First-principles data

Calculations on tetragonal Pt$_{12}$Ga$_{3}$Sn (space group P4/mmm) with r²SCAN yield a Pt 5d partial density of states at the Fermi level per eV per Pt atom of 0.71, a Ga 4s partial density of states at the Fermi level per eV per Ga atom of 0.020, a Ga 4p partial density of states at the Fermi level per eV per Ga atom of 0.021, a Sn 5s partial density of states at the Fermi level per eV per Sn atom of 0.007 and a Sn 5p partial density of states at the Fermi level per eV per Sn atom of 0.023. Calculations on monoclinic MgWTe$_{3}$O$_{12}$ (space group P2) with r²SCAN yield an O 2p orbital occupancy per atom of 4.9 and a band center ε_2p − E$_{VBM}$ of occupied O states of -3.54 eV. Calculations on Sc3Zr3RuBi2 (space group P-62m) with r²SCAN yield an ε′(633 nm) of 2.3 and an imaginary dielectric function ε$_{2}$(633 nm) of 18. With r²SCAN, we obtain for monoclinic NiPt$_{8}$Cu$_{2}$ (space group C2/m) an EFG tensor eigenvalue V$_{zz}$ for Ni of 3.47 ×10²¹ V/m², a η$_{Q}$(Ni) of 0.79, a magnitude of C$_{Q}$(Ni) of 13.6 MHz, a highest nuclear quadrupole resonance frequency of nickel of 7.46 MHz, an EFG tensor eigenvalue V$_{zz}$ for Cu of 0.89 ×10²¹ V/m² and a η$_{Q}$(Cu) of 0.87. With r²SCAN+U, we obtain for cubic Ba$_{2}$YCrO$_{6}$ (space group Fm$\bar{3}$m) an EFG tensor eigenvalue V$_{zz}$ for Cr of -9.93 ×10²¹ V/m², a η$_{Q}$(Cr) of 0.00, a magnitude of C$_{Q}$(Cr) of 36.0 MHz, a highest nuclear quadrupole resonance frequency of chromium of 18.0 MHz, an EFG tensor eigenvalue V$_{zz}$ for O of 3.18 ×10²¹ V/m² and a η$_{Q}$(O) of 0.74. Calculations on CsRb2AuO (space group P4/mmm) with r²SCAN+rVV10 yield a Cs 5p orbital occupancy per atom of 5.9, an occupied Cs 5p band centre relative to E$_{F}$ of -9.41 eV, a Rb 4p orbital occupancy per atom of 6.0, an occupied Rb 4p band centre relative to E$_{F}$ of -12.01 eV, an Au 5d orbital occupancy per atom of 9.9 and an occupied Au 5d band centre relative to E$_{F}$ of -3.96 eV. With r²SCAN, we obtain for orthorhombic Ni$_{2}$BiAs (space group Pbcm) an As 4s orbital occupancy per atom of 1.7, an occupied As 4s band centre relative to E$_{F}$ of -11.73 eV, an As 4p orbital occupancy per atom of 3.7 and an occupied As 4p band centre relative to E$_{F}$ of -4.30 eV. Calculations on orthorhombic BaFe$_{2}$Ga$_{3}$ (space group Cmcm) with r²SCAN yield a mean Ba Bader volume of 26.3 Å^3, a mean Fe Bader volume of 14.9 Å^3 and a mean Ga Bader volume of 19.4 Å^3.